Computed values

Crystal & Symmetry & System & Theory & Remark & Result \\
\hline
interstitial H close to the interface of Al2O3 on the In-terminated (001) surface of InP & - & 0.7 Å into the amorphous Al2O3 from interface 2, the lower cation-terminated (001) face of InP against Al2O3, bonded to 1 O at charge +1, bonded to 1 In at charge -1, Fermi level at the VBM of InP, against H2 molecules & HSE06 & one site in one model; includes a wider rearrangement of the stack; its depth differs with its charge; not checked against measurements & ΔE_f, charge state +1 -1.65 eV \\
α-quartz SiO2 & P3221 & Al on Si's site next to Mg on Si's site, in its lowest form at each charge & HSE06 & the pair may not be bound; the supercell may bias an open shell's anisotropy; not checked against measurements & lowest eigenvalue of the elastic dipole tensor in charge state -2, with the Fermi level at the VBM (positive for lattice expansion) 1.8 eV; middle principal elastic dipole moment at charge -2, Fermi level at VBM (sign convention: positive expands the crystal) 4.0 eV; maximum eigenvalue of the elastic dipole tensor P_ij for q = -2 and E_F = E_VBM (positive = expansive) 9.0 eV \\
bare GaN(10-10) & - & surface Ga atom (bonded to 3 N, and to O of the adsorbate; 0.1 Å below the adsorbate-free surface's top heavy atom) beside adsorbed atomic O, coverage 1.01 per nm² & HSE06 ΔSCF on r2SCAN+rVV10 geometries & its lab check passed, but had no case like this & ΔBE(Ga 2p3/2) vs. the substrate peak 0.54 eV \\
amorphous In-Zn-O with In:Zn = 5:1 & - & In atom (bonded to 6 O; 3.31 Å from the defect) at an O vacancy holding two H (charge 0; as two H on metals; the missing O was bonded to 3 In; nearest metals In at 2.0 Å, In at 2.1 Å, In at 2.2 Å, In at 3.3 Å and Zn at 3.3 Å) & HSE06 on r2SCAN geometries & such values missed their lab check, which had only other elements; a learned potential made the glass & ¹¹⁵In quadrupolar coupling constant C_Q 174 MHz \\
WBr5 + SiF2 → W(SiBrF2)Br4 (insertion, gas phase) & - & - & collision theory for hard spheres 5 Å across & not checked against measurements; no saddle was found, and the real rate may be far lower; may be far slower at low pressure & log10 of an upper limit on the rate constant (cm³ molecule⁻¹ s⁻¹) at 100 °C in the high-pressure limit -9.5; log10 of an upper limit on the rate constant (cm³ molecule⁻¹ s⁻¹) at 200 °C in the high-pressure limit -9.5; log10 of an upper limit on the rate constant (cm³ molecule⁻¹ s⁻¹) at 300 °C in the high-pressure limit -9.4; log10 of an upper limit on the rate constant (cm³ molecule⁻¹ s⁻¹) at 400 °C in the high-pressure limit -9.4 \\
H2* → 2 H* on dmpd-precovered Ru(10-15) (1.8 dmpd nm⁻²) & - & 1.69 nm² cell, dmpd: 2,4-dimethylpentadienyl & r2SCAN+rVV10//rev-vdW-DF2 & the same calculation in rev-vdW-DF2 missed its lab check on clean surfaces' barriers; the clean surface's cell may differ in width; the top lies below the separated reactants or products & change in apparent activation energy relative to the clean surface, both measured from the gas phase -0.02 eV \\
tetragonal Nb4N3 & I4/mmm & platinum diffusion by exchange with a vacancy, on Nb's site, paired with a vacancy of Nb & RPBE on r2SCAN geometries & the same calculation in r2SCAN missed its lab check & activation energy for diffusion with a frozen-in vacancy concentration 2.91 eV \\
cubic Pt (platinum) & Fm-3m & Pt-site Zr at the energy barrier top for 1/6[11-2] shear on (111) & r2SCAN & not checked against measurements & segregation energy at the site closest to the fault plane (negative = bound) -0.136 eV; minimum segregation energy among sites near the fault, negative if attractive -0.153 eV; change in fault energy per 1% of sites, estimated for a dilute random solid solution -12.1 mJ/m² \\
amorphous Ga-Zn-O with Ga:Zn = 2:1 & - & O atom (neighbours Ga at 1.85 Å (which has 4 O), Ga at 1.88 Å (5 O), Ga at 1.93 Å (4 O); 2.61 Å from the defect) at an O vacancy (charge 0; the missing O was bonded to 2 Ga and 1 Zn; nearest metals Ga at 1.4 Å, Zn at 1.7 Å, Ga at 1.8 Å, Zn at 3.3 Å and Ga at 3.5 Å) & r2SCAN with half a core hole & such values missed their lab check; a learned potential made the glass & O K-edge XANES onset shift (same atom, with defect minus without) -1.01 eV; change in oxygen K-edge X-ray absorption centroid energy from that of the same atom without the defect -0.22 eV \\
reaction Rh(acac)(cod)* + H* → Rh(cod)* + Hacac* on Rh(111) precovered with 5.1 H per nm² & - & 1.57 nm² cell, Hacac: acetylacetone (enol), acac: acetylacetonate, cod: 1,5-cyclooctadiene & r2SCAN+rVV10//rev-vdW-DF2 & the same calculation in rev-vdW-DF2 missed its lab check on clean surfaces' barriers; a lower path, on which other bonds change too, may exist; the slab's lower magnetic state isn't used & activation energy E_a (reference: reactants adsorbed separately) 1.49 eV \\
CuI + TiCl4 → CuCl + TiCl3I (gas-phase ligand exchange) & - & - & ωB97M-V on a saddle from the learned potential OrbMol-v2 & not checked against measurements; DFT didn't confirm this saddle & relative electronic energy of the singlet TS for step 1 of 2 (separated reactants taken as zero) -50.1 kJ/mol \\
monoclinic HfO2 & P21/c & Ir on Hf's site, charge 0, spin 1/2, about C1 symmetry, nucleus: Ir with 6 O at 1.94 to 2.13 Å, part of the defect and with the most spin & r2SCAN on HSE06 geometries & transition-metal guests' couplings missed their lab check; the orbital term is left out, and may be large; the isotropic part lacks core polarization; in a test radical the isotropic part was over 25% off the all-electron value & anisotropic ¹⁹³Ir hyperfine constant b (A∥ = a + 2b) -16.1 MHz \\
O3 over a complete fcc-hollow H adlayer on Co(0001) & - & coverage 1.19 per nm², intact & r2SCAN+rVV10 & at best metastable, as a reacted form is lower in r2SCAN+rVV10 & surface preparation energy (distortion to the adsorption geometry) 1.20 eV; E(adsorbate in adsorbed geometry) − E(relaxed free adsorbate) 0.62 eV; interaction term of the adsorption energy, with adsorbate and surface in their deformed geometries -3.24 eV; dispersion component of the adsorption energy from the nonlocal correlation functional -0.26 eV; zero-point vibrational energy difference upon adsorption 0.02 eV; top harmonic vibrational wavenumber of the adsorbate 997 cm^-1 \\
Ga-substituted polar orthorhombic ZrO2 with Ga on 6.25% of cation sites and 1.56% of the O sites vacant to compensate it & - & (001) film at -3% biaxial strain, one quasi-random Zr30Ga2O63 cell, uniform polarization reversal with oxygen crossing the cation planes, through Pbcm & r2SCAN+rVV10 & not checked against measurements & energy barrier for polarization reversal 88.3 meV per formula unit; E_reversed − E_initial (dopants fixed in place) 13.3 meV per formula unit; spontaneous polarization P_s (half the switched charge along c) 69.3 μC/cm2 \\
the reactant complex of the gas-phase reaction Mo(N(CH3)2)4 + cyclo[OSiH2OSiH2] → Mo(OSiH2OSiH2N(CH3)2)(N(CH3)2)3 & - & singlet; second reactant: a molecular model of a siloxane ring of two Si; surface modeled: silica & PW6B95-D3(BJ)//ωB97X-D3(BJ) (ωB97X-V for some structures) & not checked against measurements & ΔH(298 K) relative to separated reactants -78.5 kJ/mol \\
[Pt(NO3)(OH)(H2O)2] in water & - & square planar, singlet, ligand bound by 1 O; ligand, in any protonation state: nitrate & B3LYP-D4/C-PCM with no outer waters & - & Pt–O(ligand) distance 2.021 Å; Pt–OH distance 1.979 Å; minimum Pt–O(H2O) bond distance 2.059 Å; longest Pt–O(H2O) bond 2.106 Å \\
amorphous In-Zn-O with In:Zn = 1:3 & - & H atom (of a hydroxyl; nearest O at 0.986 and 1.91 Å; its O has Zn at 2.09 Å (which has 4 O), In at 2.19 Å (6 O), In at 2.34 Å (6 O)) at interstitial H (charge +1; as a hydroxyl; nearest metals Zn at 2.4 Å, Zn at 2.4 Å, Zn at 2.6 Å, In at 2.6 Å and In at 2.9 Å) & r2SCAN & such values missed their lab check, which had only other elements; a learned potential made the glass & ²H quadrupole coupling C_Q (eQV_zz/h) 0.236 MHz; quadrupolar asymmetry parameter η_Q 0.04 \\
amorphous In-Ga-Zn-O (In:Ga:Zn = 1:1:4) & - & Zn atom (bonded to 4 O; 3.77 Å from the defect) at an O vacancy with one H 3.6 Å away (charge -1; as H on metal; the missing O was bonded to 2 In and 2 Zn; the metals nearest to the vacant site are In at 1.8 Å, In at 2.1 Å, Zn at 2.3 Å, Zn at 2.4 Å and In at 3.5 Å) & r2SCAN & such values missed their lab check; a learned potential made the glass; it may ionize in a larger cell; metals trap two of the electrons, and in HSE06 such forms are almost never as stable as charge +1 & ⁶⁷Zn quadrupolar coupling constant C_Q -26.4 MHz; quadrupolar asymmetry parameter η_Q 0.53 \\
monoclinic InGaZnO4 (IGZO) & P2/m & lithium–lithium defect pair (Li_Zn–Li_Zn), Ga and Zn ordered in rows, charge -1, spin 1/2, about Cs symmetry, nucleus: Li with 4 O at 1.95 to 2.01 Å, part of the defect, 2.01 Å from the atom with the most spin, mean of 2 alike & PBEsol on HSE06 geometries & - & isotropic hyperfine constant a(⁷Li) -2.53 MHz; ⁷Li dipolar hyperfine coupling T (A∥ = a_iso + 2T) 2.01 MHz; C_Q(⁷Li) -0.06 MHz; atomic spin population (Voronoi partitioning) -0.004 electrons \\
CH3CH2OH* → CH3CH2O* + H* on Mo(110) precovered with 1.7 C6H6/nm² & - & 1.75 nm² cell & harmonic transition-state theory on rev-vdW-DF2 & this method missed its lab check on clean surfaces' barriers; any barrier to entering the layer is left out & log₁₀ of the reaction probability per gas-surface collision at 300 °C, without blocking by the layer 0.0 \\
CH3NCHC(CH2)OH(ads) → CH3NCHC(CH2)O(ads) + H(ads) on NiSi(010) (Ni/Si termination, b < a < c) & - & - & rev-vdW-DF2 & - & TS O···H distance (bond cleavage) 1.29 Å; imaginary frequency of the transition state (magnitude, rigid slab) 923 cm^-1; transition-state net Bader charge of the adsorbate -1.67 e; ZPE correction to the forward barrier -0.18 eV \\
elementary step Si3H8* → SiH3SiH2SiH2* + H* on NbSi2(10-12) (Si termination) with CH3 pre-adsorbed at 7.8 per nm² & - & 1.53 nm² cell & rev-vdW-DF2 & this method missed its lab check on clean surfaces' barriers; the surface itself rearranges; may include a further rebuilding of the surface; getting through the layer probably has a higher barrier; the top lies below the separated reactants or products & transition-state energy relative to the gas-phase reactant -0.43 eV \\
amorphous In-Ga-Zn-O (In:Ga:Zn = 1:1:2) & - & In atom (bonded to 5 O; 3.90 Å from the defect) at an O vacancy holding two H (charge 0; as two H on metals; the missing O was bonded to 2 In and 2 Zn; nearest metals Zn at 1.8 Å, In at 2.2 Å, In at 2.4 Å, Zn at 2.6 Å and Ga at 3.3 Å) & r2SCAN & not checked against measurements; a learned potential made the glass; with the core hole its sign may differ & In 1s binding energy shift in the initial-state approximation, relative to the In mean in the pristine film 0.19 eV; initial-state In 1s core-level binding energy shift relative to the same atom in the defect-free structure 0.16 eV \\
dissociation of adsorbed Si3H8 into adsorbed SiH3SiHSiH3 and adsorbed H on the Si-terminated (011) surface of MnP-type RhSi (b < a < c setting) precovered with 8.8 Cl per nm² & - & 1.58 nm² cell & r2SCAN+rVV10//rev-vdW-DF2 & not checked against measurements; an adsorbed state may be short-lived & energy change of the surface reaction, each species adsorbed on its own -1.57 eV \\
reaction C2* → 2 C* on Al/Cu-terminated θ-CuAl2(101) & - & - & harmonic transition-state theory on RPBE//rev-vdW-DF2 & the surface itself rearranges & decadic logarithm of the forward rate coefficient in s⁻¹ at 200 °C -3.9; decadic logarithm of the forward rate coefficient in s⁻¹ at 300 °C -1.0; decadic logarithm of the forward rate coefficient in s⁻¹ at 400 °C 1.1; log10 of the reverse rate coefficient in s⁻¹ per surface site at 300 °C, for unit coverages of the reacting species 0.1 \\
amorphous In-Zn-O with In:Zn = 1:2 & - & O atom (bonded to 1 In and 3 Zn at 1.95 to 2.17 Å), defect-free, quenched sample 7 & r2SCAN with semicore states & such values missed their lab check; a learned potential made the glass & ¹⁷O quadrupole coupling C_Q (eQV_zz/h) -1.96 MHz \\
protonolysis reaction Si(OCH3)4(g) + N2H4(g) → Si(NHNH2)(OCH3)3(g) + CH3OH(g) & - & - & CCSD(T)//ωB97X-D3(BJ) & - & reaction enthalpy ΔH_r (298 K) 51.5 kJ/mol \\
substitutional Y on the Mo site with an adjacent H adatom in freestanding single-layer 2H-MoS2 & - & - & HSE06 & the same atoms are lower as another defect; such sites, shapes and spins missed their lab check & Q_B(Y) at q = 0 1.78 e; shortest H–S interatomic distance at charge 0 1.34 Å; H height above the top atomic layer in charge state 0 1.23 Å; Q_B(H) at q = 0 0.08 e; total spin magnetization for charge state -1 1 μB; shortest Y–S interatomic distance at charge -1 2.57 Å \\
diamond-cubic germanium & Fd-3m & indium–nitrogen defect pair (In_Ge–N_Ge), in its lowest form at each charge & HSE06 & - & V_rel (q = 0) -16.6 Å3; dE_f/dε for biaxial strain in the (001) plane, tension positive, q = 0 97 meV/%; strain sensitivity of the defect formation energy under [110] uniaxial tensile stress, signed minimum over orientations (q = 0) 43 meV/%; maximum ∂E_form/∂ε over orientations, uniaxial tension along [110] with lateral relaxation, charge state 0 53 meV/% \\
cubic RuAl (ruthenium aluminide) & Pm-3m & vanadium diffusion by exchange with a vacancy, on Al's site, paired with a vacancy of Al & RPBE on r2SCAN geometries & the same calculation in r2SCAN missed its lab check; a lower, disordered structure isn't counted; a lower path may be missing; the vacancy wasn't relaxed in its final electronic state & activation energy for diffusion with a frozen-in vacancy concentration 3.31 eV \\
free-standing Hf0.5Zr0.5O2 slab (parent phase: polar orthorhombic Pca21, orientation: (011), cation layers: 8) & - & polar axis c, Hf and Zr in alternate planes, with 1 H2O taken up on each face and 1 × (H⁺ taken off on the positive face and H⁺ added on the negative face) per 37 Å² cell & one-shot HSE06 on r2SCAN+rVV10 orbitals and geometries & not checked against measurements; the bare film is only metastable; sensitive to the arrangement of H & change in ionization potential relative to the bare film (from the bulk VBM, averaged over both surfaces) 1.02 eV \\
Si(110) slab with H atoms on the remaining surface sites & - & band of the Si-H stretch of SiH bonded to three Si (2 modes per cell) beside the reacting site before the step SiH2Cl2(g) → SiH2Cl* + Cl* (at two bonded surface atoms (bare Si and bare Si)), 1.3 nm² cell & rev-vdW-DF2 & not checked against measurements & integrated IR absorption intensity per cell, polarised along the surface normal 17 km/mol \\